Formula & Case & Theory & Remark & Shortest bond length O-Ga [Å] & Longest bond length O-Ga [Å] & Bond length O-Zn (to the adsorbate) [Å] \\
\hline
clean (010) surface of β-Ga$_{2}$O$_{3}$ & surface O atom (bonded to 2 Ga, and to Zn of the adsorbate; 0.1 Å below the adsorbate-free surface's top heavy atom) beside reacted ZnEt2 (split into C2H5Zn (on Ga and O) and C2H5 (on Ga)), 0.73 nm⁻² coverage & r2SCAN+rVV10 & the surface is metastable, as it has a lower form; other products may be lower & 1.89 & 1.90 & 1.88 \\